Computed values

| Compound | System | Theory | Remark | Areal density of contacts from the film's Hf to the electrode's Hf [per nm²] | Shortest length of contacts from the film's Hf to the electrode's Hf [Å] | Mean length of contacts from the film's Hf to the electrode's Hf [Å] |
|---|---|---|---|---|---|---|
| shorted HfN/Hf0.5Zr0.5O2/HfN ferroelectric capacitor (Pca21 film, all layers (001)-oriented) | 8 cation planes thick, ordered alloy, rock-salt HfN strained to fit the film, abrupt single-domain model, polarization counted from cubic fluorite, at the interface that the polarization points away from | r²SCAN+rVV10 | not checked against measurements; the film became distorted at an interface; the film reconstructed here | 15.1 | 3.38 | 3.64 |